Computed values

NaLiMn₃Te₄ [Cm, monoclinic] by PET-OMat-S (machine-learned potential) -> polycrystalline shear modulus in the Voigt-Reuss-Hill approximation 7.41 GPa, VRH-averaged elastic modulus E 19.67 GPa, maximum zone-centre phonon frequency ω_max of the modelled cell 270.5 cm⁻¹, mixing enthalpy with respect to Cm Na₂Mn₃Te₄ and Cm Li₂Mn₃Te₄ -4.055 meV/atom, Poisson's ratio (Voigt–Reuss–Hill average) 0.328, longitudinal sound velocity vl (polycrystalline) 2.583 km s⁻¹
SrPt₂InSb [P2₁/m, monoclinic] by PET-OMat-S (machine-learned potential) -> polycrystalline shear modulus in the Voigt-Reuss-Hill approximation 12.47 GPa, VRH-averaged elastic modulus E 35.59 GPa, Poisson's ratio (Voigt–Reuss–Hill average) 0.427, longitudinal sound velocity vl (polycrystalline) 3.136 km s⁻¹, polycrystalline shear wave velocity 1.118 km s⁻¹, θD from elastic constants 131.5 K
CaPdO₃ [P6₃22, hexagonal] by GGA-PBEsol -> polycrystalline shear modulus in the Voigt-Reuss-Hill approximation 46.19 GPa, VRH-averaged elastic modulus E 121.0 GPa, C11 136.0 GPa, C12 74.29 GPa, C13 68.94 GPa, C33 304.1 GPa
Ca4BiTe2I [I4/mmm] by PET-MAD-S 1.6 (machine-learned potential) -> polycrystalline shear modulus in the Voigt-Reuss-Hill approximation 22.83 GPa, VRH-averaged elastic modulus E 56.44 GPa, C11 84.80 GPa, C12 15.08 GPa, C13 14.18 GPa, C33 66.29 GPa
Sc₂N [R3̄m, rhombohedral] by SevenNet-0 (machine-learned potential) -> polycrystalline shear modulus in the Voigt-Reuss-Hill approximation 48.67 GPa, VRH-averaged elastic modulus E 132.0 GPa, C11 342.8 GPa, C12 192.8 GPa, C13 87.22 GPa, C33 147.9 GPa
Ga8Al2AsPSb8 [Cm] by PET-OMat-S (machine-learned potential) -> polycrystalline shear modulus in the Voigt-Reuss-Hill approximation 29.21 GPa, VRH-averaged elastic modulus E 72.80 GPa, maximum zone-centre phonon frequency ω_max of the modelled cell 321.8 cm⁻¹, mixing enthalpy with respect to R3m Ga₄AlAsSb₄ and R3m Ga₄AlPSb₄ -0.578 meV/atom, Poisson's ratio (Voigt–Reuss–Hill average) 0.246, calculated Vickers hardness (empirical relation) 4.410 GPa
BaSrCuSi2O7 [P21] by HSE -> polycrystalline shear modulus in the Voigt-Reuss-Hill approximation 44.72 GPa, VRH-averaged elastic modulus E 115.5 GPa, maximum local spin moment 0.784 Bohr magnetons, mixing enthalpy with respect to P4̄21m Ba₂CuSi₂O₇ and P4̄21m Sr₂CuSi₂O₇ -0.029 meV/atom, Poisson's ratio (Voigt–Reuss–Hill average) 0.291, longitudinal sound velocity vl (polycrystalline) 5.920 km s⁻¹
NiCu₃Al [R3m, rhombohedral] by EAM (force field) -> polycrystalline shear modulus in the Voigt-Reuss-Hill approximation 29.08 GPa, VRH-averaged elastic modulus E 78.34 GPa, C11 136.3 GPa, C12 62.75 GPa, C13 48.42 GPa, C33 178.1 GPa
VIr₂TeSe₅ [Cm, monoclinic] by SevenNet-0 (machine-learned potential) -> polycrystalline shear modulus in the Voigt-Reuss-Hill approximation 23.44 GPa, VRH-averaged elastic modulus E 62.49 GPa, maximum zone-centre phonon frequency ω_max of the modelled cell 234.0 cm⁻¹, mixing enthalpy with respect to C2/m VIr₂Te₆ and C2/m VIr₂Se₆ 26.62 meV/atom, Poisson's ratio (Voigt–Reuss–Hill average) 0.333, longitudinal sound velocity vl (polycrystalline) 3.318 km s⁻¹
Na₂LiRhH₆ [Fm3̄m, cubic] by PET-OMAD-S (machine-learned potential) -> polycrystalline shear modulus in the Voigt-Reuss-Hill approximation 32.95 GPa, VRH-averaged elastic modulus E 77.82 GPa, C11 78.55 GPa, C12 21.71 GPa, C44 36.37 GPa, Poisson's ratio (Voigt–Reuss–Hill average) 0.181
SrPt₂Ge [P6₃/mmc, hexagonal] by MACE-MPA-0 (machine-learned potential) -> polycrystalline shear modulus in the Voigt-Reuss-Hill approximation 34.66 GPa, VRH-averaged elastic modulus E 90.80 GPa, C11 165.3 GPa, C12 85.68 GPa, C13 39.72 GPa, C33 99.43 GPa
La3Ti2N6 [I4/mmm] by SevenNet-0 (machine-learned potential) -> polycrystalline shear modulus in the Voigt-Reuss-Hill approximation 53.62 GPa, VRH-averaged elastic modulus E 143.5 GPa, C11 212.9 GPa, C12 147.2 GPa, C13 88.27 GPa, C33 257.2 GPa
Sc2NiPtSe7 [Imma] by PET-OMat-S (machine-learned potential) -> polycrystalline shear modulus in the Voigt-Reuss-Hill approximation 29.01 GPa, VRH-averaged elastic modulus E 77.98 GPa, maximum zone-centre phonon frequency ω_max of the modelled cell 265.3 cm⁻¹, mixing enthalpy with respect to Fd3̄m Sc₂Ni₂Se₇ and Fd3̄m Sc₂Pt₂Se₇ 2.388 meV/atom, Poisson's ratio (Voigt–Reuss–Hill average) 0.344, longitudinal sound velocity vl (polycrystalline) 4.426 km s⁻¹
Ti₂SnN [P6₃/mmc, hexagonal] by PET-OMAD-S (machine-learned potential) -> polycrystalline shear modulus in the Voigt-Reuss-Hill approximation 62.85 GPa, VRH-averaged elastic modulus E 164.0 GPa, C11 212.9 GPa, C12 86.90 GPa, C13 114.9 GPa, C33 202.8 GPa
Zr₃TeSe₂ [R32, rhombohedral] by GGA-PBEsol -> polycrystalline shear modulus in the Voigt-Reuss-Hill approximation 71.52 GPa, VRH-averaged elastic modulus E 178.9 GPa, maximum zone-centre phonon frequency ω_max of the modelled cell 250.1 cm⁻¹, mixing enthalpy with respect to P6̄m2 ZrTe and P6̄m2 ZrSe 47.54 meV/atom, Poisson's ratio (Voigt–Reuss–Hill average) 0.251, longitudinal sound velocity vl (polycrystalline) 5.377 km s⁻¹
IrBiP [P2₁/c, monoclinic] by GGA-PBEsol -> polycrystalline shear modulus in the Voigt-Reuss-Hill approximation 82.96 GPa, VRH-averaged elastic modulus E 208.9 GPa, Poisson's ratio (Voigt–Reuss–Hill average) 0.259, longitudinal sound velocity vl (polycrystalline) 4.574 km s⁻¹, polycrystalline shear wave velocity 2.608 km s⁻¹, θD from elastic constants 320.0 K
Hf₂TiS₄Se₂ [P3̄m1, trigonal] by LDA -> polycrystalline shear modulus in the Voigt-Reuss-Hill approximation 33.51 GPa, VRH-averaged elastic modulus E 81.55 GPa, C11 141.1 GPa, C12 28.75 GPa, C13 16.13 GPa
Co₃IrAlGa₃ [Pmmm, orthorhombic] by PET-OMat-S (machine-learned potential) -> polycrystalline shear modulus in the Voigt-Reuss-Hill approximation 66.81 GPa, VRH-averaged elastic modulus E 178.5 GPa, maximum zone-centre phonon frequency ω_max of the modelled cell 320.0 cm⁻¹, mixing enthalpy with respect to Pmmm Co₃IrAl₄ and Pmmm Co₃IrGa₄ 14.12 meV/atom, Poisson's ratio (Voigt–Reuss–Hill average) 0.336, longitudinal sound velocity vl (polycrystalline) 5.199 km s⁻¹
Mn₂HfZr₂S₈ [C2/m, monoclinic] by PET-OMat-S (machine-learned potential) -> polycrystalline shear modulus in the Voigt-Reuss-Hill approximation 23.31 GPa, VRH-averaged elastic modulus E 61.15 GPa, maximum zone-centre phonon frequency ω_max of the modelled cell 351.3 cm⁻¹, mixing enthalpy with respect to C2/m Mn₂Zr₃S₈ and C2/m Mn₂Hf₃S₈ -1.264 meV/atom, Poisson's ratio (Voigt–Reuss–Hill average) 0.311, longitudinal sound velocity vl (polycrystalline) 4.457 km s⁻¹
Mg2CdHgSe4 [I-42m] by BEEF-vdW -> polycrystalline shear modulus in the Voigt-Reuss-Hill approximation 14.59 GPa, VRH-averaged elastic modulus E 39.19 GPa, C11 53.92 GPa, C12 36.53 GPa
Sn2Ni4SeS5 [Cm] by SevenNet-l3i5 (machine-learned potential) (remark: doubtful: it relaxed to a cell whose proportions differ from the given one's by over 8%) -> polycrystalline shear modulus in the Voigt-Reuss-Hill approximation 19.96 GPa, VRH-averaged elastic modulus E 52.29 GPa, maximum zone-centre phonon frequency ω_max of the modelled cell 329.8 cm⁻¹, mixing enthalpy with respect to P3̄m1 SnNi₂Se₃ and P3̄m1 SnNi₂S₃ -6.297 meV/atom, Poisson's ratio (Voigt–Reuss–Hill average) 0.310, longitudinal sound velocity vl (polycrystalline) 3.731 km s⁻¹
ordered Zn₀.₅Hg₀.₅Se [Cm, monoclinic] by Stillinger-Weber (force field) -> polycrystalline shear modulus in the Voigt-Reuss-Hill approximation 22.47 GPa, VRH-averaged elastic modulus E 59.74 GPa, maximum zone-centre phonon frequency ω_max of the modelled cell 318.1 cm⁻¹, Poisson's ratio (Voigt–Reuss–Hill average) 0.329, longitudinal sound velocity vl (polycrystalline) 3.564 km s⁻¹, polycrystalline shear wave velocity 1.798 km s⁻¹
PtPdGe₂ [Pmn2₁, orthorhombic] by PET-OMAD-S (machine-learned potential) -> polycrystalline shear modulus in the Voigt-Reuss-Hill approximation 53.16 GPa, VRH-averaged elastic modulus E 142.3 GPa, maximum zone-centre phonon frequency ω_max of the modelled cell 244.2 cm⁻¹, Poisson's ratio (Voigt–Reuss–Hill average) 0.339, longitudinal sound velocity vl (polycrystalline) 4.332 km s⁻¹, polycrystalline shear wave velocity 2.141 km s⁻¹
SrGa₅ [P6/mmm, hexagonal] by PET-OMAD-S (machine-learned potential) -> polycrystalline shear modulus in the Voigt-Reuss-Hill approximation 20.62 GPa, VRH-averaged elastic modulus E 53.78 GPa, C11 83.49 GPa, C12 51.70 GPa, C13 19.71 GPa, C33 71.79 GPa
Ag₂AlTe₃ [Cc, monoclinic] by PET-OMat-S (machine-learned potential) -> polycrystalline shear modulus in the Voigt-Reuss-Hill approximation 7.02 GPa, VRH-averaged elastic modulus E 19.94 GPa, Poisson's ratio (Voigt–Reuss–Hill average) 0.420, longitudinal sound velocity vl (polycrystalline) 3.039 km s⁻¹, polycrystalline shear wave velocity 1.131 km s⁻¹, θD from elastic constants 121.0 K
Ba₄In₄AsP₃ [Pm, monoclinic] by SevenNet-0 (machine-learned potential) -> polycrystalline shear modulus in the Voigt-Reuss-Hill approximation 13.89 GPa, VRH-averaged elastic modulus E 36.51 GPa, maximum zone-centre phonon frequency ω_max of the modelled cell 207.4 cm⁻¹, mixing enthalpy with respect to Pnma BaInP and Pnma BaInAs 1.280 meV/atom, Poisson's ratio (Voigt–Reuss–Hill average) 0.314, longitudinal sound velocity vl (polycrystalline) 3.175 km s⁻¹
Hf₂GaN [R3̄m, rhombohedral] by PET-MAD-S 1.6 (machine-learned potential) -> polycrystalline shear modulus in the Voigt-Reuss-Hill approximation 96.19 GPa, VRH-averaged elastic modulus E 236.2 GPa, C11 287.6 GPa, C12 71.00 GPa, C13 71.80 GPa, C33 297.2 GPa
FrMnBr₃ [P6₃/mmc, hexagonal] by LDA+U (remark: not the ground state) -> polycrystalline shear modulus in the Voigt-Reuss-Hill approximation 8.79 GPa, VRH-averaged elastic modulus E 23.06 GPa, C11 37.10 GPa, C12 13.95 GPa, C13 8.81 GPa, C33 47.10 GPa
ZnGa₄As₄S [R3m, rhombohedral] by MACE-MPA-0 (machine-learned potential) -> polycrystalline shear modulus in the Voigt-Reuss-Hill approximation 33.06 GPa, VRH-averaged elastic modulus E 84.95 GPa, C11 117.8 GPa, C12 43.95 GPa, C13 35.01 GPa, C33 128.1 GPa
Hf4Zn2In5 [P2/m] by PET-OMat-S (machine-learned potential) -> polycrystalline shear modulus in the Voigt-Reuss-Hill approximation 48.38 GPa, VRH-averaged elastic modulus E 123.2 GPa, maximum zone-centre phonon frequency ω_max of the modelled cell 196.7 cm⁻¹, Poisson's ratio (Voigt–Reuss–Hill average) 0.274, longitudinal sound velocity vl (polycrystalline) 3.885 km s⁻¹, polycrystalline shear wave velocity 2.168 km s⁻¹
HfPd4Al3 [R-3m] by PET-OMAD-S (machine-learned potential) -> polycrystalline shear modulus in the Voigt-Reuss-Hill approximation 44.62 GPa, VRH-averaged elastic modulus E 122.2 GPa, C11 231.4 GPa, C12 116.1 GPa, C13 127.5 GPa, C33 199.0 GPa
MnFeB₂ [Amm2, orthorhombic] by PET-OMat-S (machine-learned potential) -> polycrystalline shear modulus in the Voigt-Reuss-Hill approximation 157.7 GPa, VRH-averaged elastic modulus E 385.8 GPa, Poisson's ratio (Voigt–Reuss–Hill average) 0.223, longitudinal sound velocity vl (polycrystalline) 8.118 km s⁻¹, polycrystalline shear wave velocity 4.846 km s⁻¹, θD from elastic constants 792.3 K